Calculated properties

crystal, system, theory, remark, result
SiHCH3* → SiCH3* + H* on Si/Ti-terminated Ti5Si3(0001), -, harmonic transition-state theory on r²SCAN+rVV10//rev-vdW-DF2, "the same calculation in rev-vdW-DF2 missed its lab check on barriers; run without spin, with rev-vdW-DF2's change with spin added; the program warned about an electronic state; the barrier may be too low, as DFT didn't follow the whole path", "log10(k1/s⁻¹), forward step, T = 200 °C 10.8; log10(k1/s⁻¹), forward step, T = 300 °C 11.4; log10(k1/s⁻¹), forward step, T = 400 °C 11.9; common logarithm of the rate constant of the back reaction in s⁻¹ per site, at 300 °C and unit coverages 3.6"
decomposition of adsorbed SiBr2CH3 to adsorbed CH3 and adsorbed SiBr2 on the W(110) surface, -, harmonic transition-state theory on RPBE//rev-vdW-DF2, "the barrier may be far too high, as the path may not begin at the reactant's lowest pose; only an estimate, as no saddle converged; a reactant or product has no intact minimum; further bonds break past the saddle", "log10(k1/s⁻¹), forward step, T = 200 °C -6.3; log10(k1/s⁻¹), forward step, T = 300 °C -2.9; log10(k1/s⁻¹), forward step, T = 400 °C -0.5"
MoOF4(ads) → MoOF3(ads) + F(ads) on Mo(110) at a B precoverage of 23.2 nm⁻², 1.12 nm² surface supercell, harmonic transition-state theory on optB88-vdW//rev-vdW-DF2, "the same calculation in rev-vdW-DF2 missed its lab check on clean surfaces' barriers; DFT didn't follow the whole path; may be too fast, as any rise to the separated fragments isn't counted", "log10(k1/s⁻¹), forward step, T = 200 °C 10.7; log10(k1/s⁻¹), forward step, T = 300 °C 10.9; log10(k1/s⁻¹), forward step, T = 400 °C 11.1; log10 of the reaction probability per incident gas molecule at 300 °C -0.2"
surface decomposition of Rh(C2H4)* to Rh* + C2H4* over Rh(100), -, harmonic transition-state theory on rev-vdW-DF2, this method missed its lab check on barriers; an earlier saddle may be higher, "log10(k1/s⁻¹), forward step, T = 200 °C 8.7; log10(k1/s⁻¹), forward step, T = 300 °C 9.4; log10(k1/s⁻¹), forward step, T = 400 °C 9.8; common logarithm of the rate constant of the back reaction in s⁻¹ per site, at 300 °C and unit coverages 10.3"
dissociation of adsorbed cyclo[CH2CH2CH2CH2CH2CH2] into cyclo[CH2CH2CH2CH2CH2CH]* and H* on Ir(100), -, harmonic transition-state theory on optB88-vdW//rev-vdW-DF2, the same calculation in rev-vdW-DF2 missed its lab check on barriers, "log10(k1/s⁻¹), forward step, T = 200 °C 8.4; log10(k1/s⁻¹), forward step, T = 300 °C 9.1; log10(k1/s⁻¹), forward step, T = 400 °C 9.7; common logarithm of the rate constant of the back reaction in s⁻¹ per site, at 300 °C and unit coverages 6.6; log10 of the reaction probability per incident gas molecule at 300 °C 0.0"
dissociation of adsorbed Al(CH3)2Br into adsorbed Al(CH3)Br and CH3 on the Al-terminated (110) surface of D0₂₃ ZrAl3, -, harmonic transition-state theory on optB88-vdW//rev-vdW-DF2, "the same calculation in rev-vdW-DF2 missed its lab check on barriers; no saddle, as the path falls straight to the products", "log10(k1/s⁻¹), forward step, T = 200 °C 13.0; log10(k1/s⁻¹), forward step, T = 300 °C 13.1; log10(k1/s⁻¹), forward step, T = 400 °C 13.1; common logarithm of the rate constant of the back reaction in s⁻¹ per site, at 300 °C and unit coverages 11.5; log10 of the reaction probability per incident gas molecule at 300 °C 0.0"
SiH2Cl2* → SiH2Cl* + Cl* step on Si-terminated Mo3Si(110) at a CO precoverage of 3.0 nm⁻², 1.35 nm² surface supercell, harmonic transition-state theory on RPBE//rev-vdW-DF2, an adsorbed state may be short-lived; it may split as it lands, "log10(k1/s⁻¹), forward step, T = 200 °C 8.6; log10(k1/s⁻¹), forward step, T = 300 °C 9.3; log10(k1/s⁻¹), forward step, T = 400 °C 9.8"
reaction Hf(cyclo[CCHCHCHCH])(NH)* → Hf(cyclo[CCHCHCHCH])* + NH* on Hf/N-terminated HfN(100), -, harmonic transition-state theory on rev-vdW-DF2, this method missed its lab check on barriers, "log10(k1/s⁻¹), forward step, T = 200 °C -12.7; log10(k1/s⁻¹), forward step, T = 300 °C -8.3; log10(k1/s⁻¹), forward step, T = 400 °C -5.3; common logarithm of the rate constant of the back reaction in s⁻¹ per site, at 300 °C and unit coverages 9.6"
the reaction Ru(CH3CH(CH2)CH3)Cl(CO)3* → Ru(CH3C(CH2)CH3)Cl(CO)3* + H* on Al/Ru-terminated RuAl(110), -, harmonic transition-state theory on r²SCAN+rVV10//rev-vdW-DF2, the same calculation in rev-vdW-DF2 missed its lab check on barriers; a ligand is bound by another atom than usual; the slab's lower magnetic state isn't used, "log10(k1/s⁻¹), forward step, T = 200 °C 1.3; log10(k1/s⁻¹), forward step, T = 300 °C 3.3; log10(k1/s⁻¹), forward step, T = 400 °C 4.7; common logarithm of the rate constant of the back reaction in s⁻¹ per site, at 300 °C and unit coverages -3.6"
"H-loss step CH3N* → CH2N* + H* on the ScSi(010) slab (Sc/Si-terminated, bulk cell edges c < a < b)", -, harmonic transition-state theory on r²SCAN+rVV10//rev-vdW-DF2, the same calculation in rev-vdW-DF2 missed its lab check on barriers, "log10(k1/s⁻¹), forward step, T = 200 °C 6.7; log10(k1/s⁻¹), forward step, T = 300 °C 7.8; log10(k1/s⁻¹), forward step, T = 400 °C 8.6; common logarithm of the rate constant of the back reaction in s⁻¹ per site, at 300 °C and unit coverages 6.0"
reaction Co(iPr-amd)2* → Co(iPr-amd)* + iPr-amd* on Si-terminated CoSi2(111), "iPr-amd: N,N'-diisopropylacetamidinate", harmonic transition-state theory on optB88-vdW//rev-vdW-DF2, the same calculation in rev-vdW-DF2 missed its lab check on barriers, "log10(k1/s⁻¹), forward step, T = 200 °C 7.8; log10(k1/s⁻¹), forward step, T = 300 °C 8.6; log10(k1/s⁻¹), forward step, T = 400 °C 9.2; common logarithm of the rate constant of the back reaction in s⁻¹ per site, at 300 °C and unit coverages -12.7"
"step Al(C2H5)3* → Al(C2H5)2* + C2H5* on the θ phase of CuAl2, (101) facet, Al/Cu-terminated", -, harmonic transition-state theory on optB88-vdW//rev-vdW-DF2, "the same calculation in rev-vdW-DF2 missed its lab check on barriers; it probably has a faster way to split; no saddle, as the path falls straight to the products", "log10(k1/s⁻¹), forward step, T = 200 °C 11.0; log10(k1/s⁻¹), forward step, T = 300 °C 11.2; log10(k1/s⁻¹), forward step, T = 400 °C 11.3; common logarithm of the rate constant of the back reaction in s⁻¹ per site, at 300 °C and unit coverages 7.5; log10 of the reaction probability per incident gas molecule at 300 °C 0.0"
reaction Cu(hfac)(vtms)* → Cu(vtms)* + hfac* on Al/Cu-terminated η2-CuAl(001) (axes b < c < a), "hfac: hexafluoroacetylacetonate, vtms: vinyltrimethylsilane, SiC5H12", harmonic transition-state theory on optB88-vdW//rev-vdW-DF2, the same calculation in rev-vdW-DF2 missed its lab check on barriers; it probably has a faster way to split, "log10(k1/s⁻¹), forward step, T = 200 °C 9.8; log10(k1/s⁻¹), forward step, T = 300 °C 10.3; log10(k1/s⁻¹), forward step, T = 400 °C 10.6; common logarithm of the rate constant of the back reaction in s⁻¹ per site, at 300 °C and unit coverages 7.4; log10 of the reaction probability per incident gas molecule at 300 °C 0.0"
surface dissociation step H2(ad) → 2 H(ad) on ruthenium(0001) with a pre-existing fluorine coverage of 11.8 atoms per nm², 1.02 nm² surface supercell, harmonic transition-state theory on r²SCAN+rVV10//rev-vdW-DF2, the same calculation in rev-vdW-DF2 missed its lab check on clean surfaces' barriers, "log10(k1/s⁻¹), forward step, T = 200 °C 6.9; log10(k1/s⁻¹), forward step, T = 300 °C 7.4; log10(k1/s⁻¹), forward step, T = 400 °C 7.8; common logarithm of the rate constant of the back reaction in s⁻¹ per site, at 300 °C and unit coverages 11.6; log10 of the reactive sticking coefficient at 300 °C, neglecting site blocking by the layer -4.6"
the reaction TiCpCl3* → TiCpCl2* + Cl* on Si-terminated C49-TiSi2(021) (axes a < c < b), -, harmonic transition-state theory on rev-vdW-DF2, "this method missed its lab check on barriers; an adsorbed state has a lower form, perhaps behind a barrier; DFT didn't follow the whole path", "log10(k1/s⁻¹), forward step, T = 200 °C 10.8; log10(k1/s⁻¹), forward step, T = 300 °C 11.1; log10(k1/s⁻¹), forward step, T = 400 °C 11.2"
the reaction HfF4* + SiI3* → HfF3* + SiFI3* on Si-terminated HfSi(210) (axes b < c < a), -, harmonic transition-state theory on rev-vdW-DF2, "this method missed its lab check on barriers; an adsorbate has partly split; close to its periodic image, so may depend on the cell's size; a much lower path may exist; only an estimate, as no saddle converged; further bonds break past the saddle", "log10 of the site-normalized forward rate constant in s⁻¹ at unit coverages, 200 °C -13.2; log10 of the site-normalized forward rate constant in s⁻¹ at unit coverages, 300 °C -8.6; log10 of the site-normalized forward rate constant in s⁻¹ at unit coverages, 400 °C -5.4; common logarithm of the rate constant of the back reaction in s⁻¹ per site, at 300 °C and unit coverages -0.8"
"transfer of one hydrogen atom from HCN* to the surface, leaving CN*, on Al/Co-terminated CoAl(110) at an initial coverage of 14.3 Al* per nm²", 0.91 nm² surface supercell, harmonic transition-state theory on optB88-vdW//rev-vdW-DF2, the same calculation in rev-vdW-DF2 missed its lab check on clean surfaces' barriers, "log10(k1/s⁻¹), forward step, T = 200 °C -1.0; log10(k1/s⁻¹), forward step, T = 300 °C 1.7; log10(k1/s⁻¹), forward step, T = 400 °C 3.5; common logarithm of the rate constant of the back reaction in s⁻¹ per site, at 300 °C and unit coverages -0.9; log10 of the reaction probability per incident gas molecule at 300 °C -0.4"
reaction Sc(N(CH3)2)3* → Sc(N(CH3)2)2* + N(CH3)2* on Al/Sc-terminated Al3Sc(111) precovered with 10.3 H per nm², 2.03 nm² surface supercell, harmonic transition-state theory on optB88-vdW//rev-vdW-DF2, "the same calculation in rev-vdW-DF2 missed its lab check on clean surfaces' barriers; the surface itself rearranges; may be too fast, as any rise to the separated fragments isn't counted", "log10(k1/s⁻¹), forward step, T = 200 °C 0.9; log10(k1/s⁻¹), forward step, T = 300 °C 2.9; log10(k1/s⁻¹), forward step, T = 400 °C 4.3"
reaction NiCpN* → NiN* + (Cp)* on Al-terminated NiAl(100), -, harmonic transition-state theory on RPBE//rev-vdW-DF2, "no saddle, and the path may rise further", "log10(k1/s⁻¹), forward step, T = 200 °C 10.6; log10(k1/s⁻¹), forward step, T = 300 °C 11.0; log10(k1/s⁻¹), forward step, T = 400 °C 11.3; common logarithm of the rate constant of the back reaction in s⁻¹ per site, at 300 °C and unit coverages 6.8"
SiH3CH3* → SiH2CH3* + H* on Ni/Si-terminated NiSi(111) with 1.9 acac per nm², "1.54 nm² cell, acac: acetylacetonate", harmonic transition-state theory on optB88-vdW//rev-vdW-DF2, the same calculation in rev-vdW-DF2 missed its lab check on clean surfaces' barriers, "log10(k1/s⁻¹), forward step, T = 200 °C 9.0; log10(k1/s⁻¹), forward step, T = 300 °C 9.5; log10(k1/s⁻¹), forward step, T = 400 °C 9.8; common logarithm of the rate constant of the back reaction in s⁻¹ per site, at 300 °C and unit coverages 2.8; log10 of the reactive sticking coefficient at 300 °C, neglecting site blocking by the layer -1.7"
SiH2I2* → SiHI2* + H* step on CsCl-type RuSi(110) with Ru/Si termination and a tmm precoverage of 2.1 nm⁻², "0.97 nm² cell, tmm: trimethylenemethane", harmonic transition-state theory on rev-vdW-DF2, "this method missed its lab check on clean surfaces' barriers; the surface itself rearranges; the layer rearranges into a higher form than its reference, and a lower one may exist; it may split as it lands; the barrier may be too low, as DFT didn't follow the whole path", "log10(k1/s⁻¹), forward step, T = 200 °C 12.2; log10(k1/s⁻¹), forward step, T = 300 °C 12.3; log10(k1/s⁻¹), forward step, T = 400 °C 12.4"
H loss from HCHO* to give HCO* and H* on the N-terminated (10-11) facet of epsilon-TaN, -, harmonic transition-state theory on rev-vdW-DF2, this method missed its lab check on barriers, "log10(k1/s⁻¹), forward step, T = 200 °C 7.3; log10(k1/s⁻¹), forward step, T = 300 °C 8.3; log10(k1/s⁻¹), forward step, T = 400 °C 9.0; common logarithm of the rate constant of the back reaction in s⁻¹ per site, at 300 °C and unit coverages 1.5; log10 of the reaction probability per incident gas molecule at 300 °C 0.0"
the reaction Al(CH3)2Cl* → Al(CH3)2* + Cl* on Al-terminated Ni2Al3(10-11), -, harmonic transition-state theory on r²SCAN+rVV10//rev-vdW-DF2, the same calculation in rev-vdW-DF2 missed its lab check on barriers, "log10(k1/s⁻¹), forward step, T = 200 °C 10.1; log10(k1/s⁻¹), forward step, T = 300 °C 10.5; log10(k1/s⁻¹), forward step, T = 400 °C 10.9; common logarithm of the rate constant of the back reaction in s⁻¹ per site, at 300 °C and unit coverages 8.7; log10 of the reaction probability per incident gas molecule at 300 °C 0.0"
"transfer of one iodine atom from AlI3* to the surface, leaving AlI2*, on Al/Ir-terminated IrAl(110) at an initial coverage of 3.9 Al* per nm²", 1.02 nm² surface supercell, harmonic transition-state theory on RPBE//rev-vdW-DF2, "it may split as it lands; may be too fast, as any rise to the separated fragments isn't counted", "log10(k1/s⁻¹), forward step, T = 200 °C 12.2; log10(k1/s⁻¹), forward step, T = 300 °C 12.2; log10(k1/s⁻¹), forward step, T = 400 °C 12.3"
HF(ads) → F(ads) + H(ads) on Al3Ta(110) (Al termination) with 17.2 F nm⁻² preadsorbed, 1.4 nm² surface supercell, harmonic transition-state theory on RPBE//rev-vdW-DF2, "the surface itself rearranges; the layer rearranges into a lower form than its reference; the layer has a lower arrangement that the search missed; counts from the reactant's rearranged layer; the top may be too high, as its layer is in a higher form than the reactant's; may include a further rebuilding of the surface; the layer is metastable", "log10(k1/s⁻¹), forward step, T = 200 °C -4.3; log10(k1/s⁻¹), forward step, T = 300 °C -1.2; log10(k1/s⁻¹), forward step, T = 400 °C 0.9; common logarithm of the rate constant of the back reaction in s⁻¹ per site, at 300 °C and unit coverages -7.5"
"Ni(CH2CHCH2)2* → Ni(CH2CHCH2)* + CH2CHCH2* on I-precovered, Si-terminated NiSi2(111) (5.2 I/nm²)", 1.15 nm² surface supercell, harmonic transition-state theory on optB88-vdW//rev-vdW-DF2, "the same calculation in rev-vdW-DF2 missed its lab check on clean surfaces' barriers; may be too fast, as any rise to the separated fragments isn't counted", "log10(k1/s⁻¹), forward step, T = 200 °C 11.8; log10(k1/s⁻¹), forward step, T = 300 °C 12.1; log10(k1/s⁻¹), forward step, T = 400 °C 12.3; log10 of the reactive sticking coefficient at 300 °C, neglecting site blocking by the layer 0.0"
reaction Pt(CH3)3(Cp)* → Pt(cyclo[CCHCHCHCH])(CH3)3* + H* on Pt(111), -, harmonic transition-state theory on RPBE//rev-vdW-DF2, "the barrier may be too low, as DFT didn't follow the whole path; the reactant is unbound in this method, so this means little", "log10(k1/s⁻¹), forward step, T = 200 °C 8.0; log10(k1/s⁻¹), forward step, T = 300 °C 8.8; log10(k1/s⁻¹), forward step, T = 400 °C 9.4"